[PBE+D3(BJ)] orthorhombic Li3PS4 (lithium thiophosphate) [Fmm2, no. 42], silicon dopant on a phosphorus site, at a (110) biaxial strain of -0.75% (ordered structure's axes), site fraction 1/4 (remark: doubtful: it includes the strain energy of another functional's geometry): substitutional energy = 0.12 eV
[PBEsol+D3(BJ)] Sn4S5Se3 [Pm], I substituting for Se (site 3 of 3), 1 in 6 (remark: doubtful: it includes the strain energy of another functional's geometry): substitutional energy = -0.30 eV
[PET-OMat-S (machine-learned potential)] cubic ordered Si0.625Ge0.375 [P-43m, no. 215], antimony dopant on a silicon site (next to 4 Si), 1 in every 40 substituted: substitutional energy = 0.74 eV
[SevenNet-0 (machine-learned potential)] Mg2Pb3SnS6 [P3m1], Sb substituting for S (site 2 of 6), 1 in 18: substitutional energy = 1.67 eV
[PET-OMat-S (machine-learned potential)] tetragonal NaAlSi [P4/nmm, no. 129], gallium dopant on an aluminum site, doped at 1 in 8, biaxially strained by +0.75% in the (001) plane: substitutional energy = 0.27 eV
[DFT-LDA] SbVSe4 [P-6m2], W substituting for V, 1 in 4 (remark: doubtful: it includes the strain energy of another functional's geometry): substitutional energy = 0.50 eV
[r2SCAN+SOC] tetragonal ordered InSb0.5As0.5 [P-4m2, no. 115], tin dopant on an indium site, 1 in every 16 substituted (remark: doubtful: it includes the strain energy of another functional's geometry): substitutional energy = 0.79 eV
[MS2] monoclinic ordered Ba0.5Sr0.5Si2 [P2/m, no. 10], arsenic dopant on a silicon site (site 1 of 2), 1 in every 16 substituted (remark: doubtful: it includes the strain energy of another functional's geometry): substitutional energy = -0.03 eV